When C in an interstitial position in Ta (P42/mnm) (ground-state site, C–Ta coordination number 7, carbon uptake from CH4 with H2 evolution) is calculated with RPBE on rescaled r2SCAN geometries (remark: the same calculation in r2SCAN missed its lab check on heats of solution), the solution energy without ZPE correction is 0.72 eV and the E_sol incl. r2SCAN ZPE is 0.17 eV.

When an P atom dissolved interstitially in amorphous Ru37Ta37N26 (relaxation started from the biggest holes in the network, averaged over sites) is calculated with PBEsol on r2SCAN geometries (remark: not checked against measurements; a learned potential made the glass), the dissolution energy relative to bulk P is -0.52 eV.

When Fe in an interstitial position in B2Hf (P6/mmm) is calculated with DFT-r2SCAN (remark: not checked against measurements; may not be converged with the cell's size; it pushes an atom of B off its site), the dissolution energy of Fe, referenced to bulk Fe is 8.08 eV.

When an additional Sn atom dissolved in a-SiC:H (42% H) (q = +1, midgap Fermi level, mean over the most stable site in each supercell) is calculated with DFT-r2SCAN (remark: not checked against measurements; the glass is a bond-switching model), the dissolution energy relative to bulk Sn is 3.10 eV and the solution energy relative to an isolated Sn atom is -0.03 eV.

When an Mo atom dissolved interstitially in amorphous GeS2 (q = +4, midgap Fermi level, mean over the most stable site in each supercell) is calculated with HSE06 on r2SCAN geometries (remark: not checked against measurements; a learned potential made the glass; the guest binds to a flaw of the glass in some cells), the solution energy relative to an isolated Mo atom is -0.85 eV.

We ran RPBE on rescaled r2SCAN geometries on Ar bound to the C vacancy in CTi (Fm-3m) (Ar adjacent to 6 Ti and 12 C, E_f(vacancy) included, reference states: Ar gas for the solute, pure C for the removed atom) (remark: not checked against measurements) and found that its solution energy without ZPE correction is 6.55 eV and its E_sol incl. r2SCAN ZPE is 6.61 eV.

We ran PBEsol on r2SCAN geometries on Zn in an interstitial position in NNb2 (P-31m) (remark: not checked against measurements; it pushes an atom of N off its site) and found that its dissolution energy of Zn, referenced to bulk Zn is 4.69 eV.

We ran r2SCAN+rVV10 on rescaled r2SCAN geometries on F trapped at a vacancy of Ir in IrSi (Pnma) (F next to 1 Si and 1 Ir, including the vacancy's formation, F taken from F2 gas, removed Ir referred to the pure element) (remark: not checked against measurements) and found that its solution energy without ZPE correction is -0.07 eV and its E_sol incl. r2SCAN ZPE is -0.04 eV.

When Cl trapped at a vacancy of Co in CoSi (P213) (Cl next to 5 Si and 2 Co, including the vacancy's formation, Cl taken from HCl with release of H2, removed Co referred to the pure element) is calculated with PBEsol on rescaled r2SCAN geometries (remark: not checked against measurements), the solution energy without ZPE correction is 7.02 eV and the E_sol incl. r2SCAN ZPE is 7.02 eV.

When K on Al's site in Mo3Al (Pm-3n) (rich limits set by the pure elements or spontaneous vacancies, ignoring other compounds) is calculated with DFT-r2SCAN (remark: not checked against measurements), the defect formation energy of dissolved K, Mo-rich chemical potentials, bulk K reference is 7.66 eV and the defect formation energy of dissolved K, Al-rich chemical potentials, bulk K reference is 8.68 eV.

When substitutional Be on the Os site in AlOs (Pm-3m) (Δμi ≤ 0 and vacancy E_f ≥ 0 as the only bounds on the rich limits, no limits from other compounds) is calculated with RPBE on r2SCAN geometries (remark: not checked against measurements), the defect formation energy of dissolved Be, Os-rich chemical potentials, bulk Be reference is 0.70 eV and the defect formation energy of dissolved Be, Al-rich chemical potentials, bulk Be reference is -0.03 eV.

We ran PBEsol on r2SCAN geometries on substitutional Ge on the Nb site in NNb (P-6m2) (remark: not checked against measurements) and found that its solution energy of Ge relative to bulk Ge and bulk Nb is 4.37 eV.

We ran PBEsol on r2SCAN geometries on an Na atom dissolved interstitially in amorphous W39Si23N38 (relaxation started from the biggest holes in the network, averaged over sites) (remark: not checked against measurements; a learned potential made the glass; the glass settled further at some sites) and found that its dissolution energy relative to bulk Na is -0.43 eV.

When an extra Ir atom in amorphous MgSiO3 (charge +2, Fermi level at mid-gap, mean over cells' lowest sites) is calculated with DD-PBE0 on r2SCAN geometries (remark: not checked against measurements; a learned potential made the glass), the solution energy relative to an isolated Ir atom is -2.30 eV.

We ran PBEsol on rescaled r2SCAN geometries on B in an interstitial position in CNb (Fm-3m) (B incorporated from B2H6 with loss of H2, at its preferred site coordinated to 3 C and 1 Nb) (remark: not checked against measurements; the defect's cell may have distorted, which slightly raises its energy) and found that its solution energy without ZPE correction is 3.18 eV and its E_sol incl. r2SCAN ZPE is 2.88 eV.

We ran optB86b-vdW on r2SCAN geometries on substitutional La on the Ru site in RuTi (Pm-3m) (remark: not checked against measurements; may not be converged with the cell's size) and found that its solution energy of La relative to bulk La and bulk Ru is 5.37 eV.

We ran optB86b-vdW on r2SCAN geometries on substitutional Cu on the Si site in Mo3Si (Pm-3n) (remark: not checked against measurements) and found that its solution energy of Cu relative to bulk Cu and bulk Si is 1.40 eV.

When substitutional Be on the Ti site in Si3Ti5 (P63/mcm) (most stable of the symmetry-inequivalent sites) is calculated with RPBE on r2SCAN geometries (remark: not checked against measurements), the solution energy of Be relative to bulk Be and bulk Ti is 1.71 eV.

We ran DFT-r2SCAN on substitutional Fe on the C site in CZr (Fm-3m) (remark: not checked against measurements) and found that its Fe impurity formation energy, referenced to bulk Fe and diamond is 5.35 eV.

When substitutional Mg on the Ti site in SiTi (Pnma) is calculated with PBEsol on r2SCAN geometries (remark: not checked against measurements), the solution energy of Mg relative to bulk Mg and bulk Ti is 2.44 eV.

We ran HSE06 on r2SCAN geometries on an Ca atom dissolved interstitially in amorphous Ga2O3 (q = +2, midgap Fermi level, mean over the most stable site in each supercell) (remark: not checked against measurements; a learned potential made the glass) and found that its solution energy relative to an isolated Ca atom is -7.79 eV.

When substitutional Zn on the Ti site in AlCTi2 (P63/mmc) is calculated with DFT-r2SCAN (remark: not checked against measurements), the solution energy of Zn relative to bulk Zn and bulk Ti is 3.16 eV.

We ran DFT-r2SCAN on an extra Be atom in amorphous Ru70Ta30 (relaxed from the largest voids, mean over sites) (remark: not checked against measurements; a learned potential made the glass) and found that its dissolution energy relative to bulk Be is -0.54 eV.

When C in an interstitial position in MoP (P-6m2) (lowest-energy site, C coordinated by 3 Mo and 6 P, C referenced to diamond) is calculated with DFT-r2SCAN (remark: not checked against measurements), the solution energy without ZPE correction is 3.93 eV.